Simulation summary

Formula & Space group & System & measured & Theory & Result \\
\hline
orthorhombic Hf1 N3 Ti1 Zr1 & Imm2 & +1.6% (001) biaxial strain & - & DFT-LDA & density of states within about 0.2 eV of the Fermi level 0.400 states/eV per atom \\
rhombohedral Cu3 Ni3 Sn2 & R-3m & pressure: 5 GPa & - & DFT (PBEsol) & density of states within about 0.2 eV of the Fermi level 0.400 states/eV per atom \\
tetragonal Ag1 Cu1 In1 & I4mm & - & - & DFT (PBEsol) & density of states within about 0.2 eV of the Fermi level 0.249 states/eV per atom; mean Fermi velocity 11.84 10⁵ m/s \\
orthorhombic Cd3 In2 Pt3 & Pmm2 & uniaxial strain ∥ [010]: -1% & - & DFT (PBE) & density of states within about 0.2 eV of the Fermi level 0.420 states/eV per atom; energy relative to the unstrained cell 0.353 meV/atom; uniaxial stress, positive in tension -0.382 GPa \\
orthorhombic Ir2 Mn5 Mo1 & Amm2 & +0.8% (010) biaxial strain & - & BLYP & density of states within about 0.2 eV of the Fermi level 1.151 states/eV per atom \\
tetragonal ordered Ta0.5Nb0.5Co3 & P4/mmm & pressure: 16 GPa & - & DFT (PBE) & density of states within about 0.2 eV of the Fermi level 0.893 states/eV per atom \\
rhombohedral B3 Pb3 Sc1 & R3m & constrained to the ScGa3B3 lattice & - & DFT-LDA & density of states within about 0.2 eV of the Fermi level 0.641 states/eV per atom \\
InGaAsSb & R3m & +1% biaxial strain in the (0001) plane & - & PBE+D3(BJ) & density of states within about 0.2 eV of the Fermi level 0.090 states/eV per atom \\
RuCo3Si4 & R3 & +2% biaxial strain in the (0001) plane & - & DFT (PBE) & density of states within about 0.2 eV of the Fermi level 0.616 states/eV per atom; spin polarisation near the Fermi level -52.06 %; largest spin moment on one atom 0.285 μB; mean in-plane stress, positive in tension 6.784 GPa \\
hexagonal H1 I1 V1 & P63/mmc & - & - & DFT (PBEsol) & density of states within about 0.2 eV of the Fermi level 1.247 states/eV per atom; spin polarisation near the Fermi level 100 %; largest spin moment on one atom 2.774 μB \\
fluorite-type Al2Cu & - & -2% (001) biaxial strain & - & DFT (r2SCAN) & density of states within about 0.2 eV of the Fermi level 0.267 states/eV per atom; mean Fermi velocity 11.61 10⁵ m/s; energy relative to the unstrained cell 7.407 meV/atom; mean in-plane stress, positive in tension -4.062 GPa \\
cubic Na1 Si1 & Pm-3m & - & - & DFT (PBE) & density of states within about 0.2 eV of the Fermi level 0.421 states/eV per atom; mean Fermi velocity 11.19 10⁵ m/s; energy relative to the C2/c structure 482.3 meV/atom \\
LaPbAlNbO6 & F-43m & +2% biaxial strain in the (111) plane & - & DFT (r2SCAN) & density of states within about 0.2 eV of the Fermi level 0.486 states/eV per atom; energy relative to the unstrained cell 5.500 meV/atom; mean in-plane stress, positive in tension 4.311 GPa \\
hexagonal Ni2 O1 S1 & P-6m2 & pressure: 10 GPa & - & optB88-vdW & density of states within about 0.2 eV of the Fermi level 0.521 states/eV per atom; mean Fermi velocity 2.565 10⁵ m/s \\
tetragonal Au2 Sc1 & I4/mmm & - & - & DFT (r2SCAN) & density of states within about 0.2 eV of the Fermi level 0.340 states/eV per atom; mean Fermi velocity 6.055 10⁵ m/s \\
ilmenite TiFeO3 & R-3 & +3% (0001) biaxial strain & unstrained TiFeO3 (R-3): ordered moment = 4 μB (for Fe, approximate, neutron diffraction) & vdW-DF-C09 & density of states within about 0.2 eV of the Fermi level 0.442 states/eV per atom; spin polarisation near the Fermi level -100 %; largest spin moment on one atom 3.623 μB \\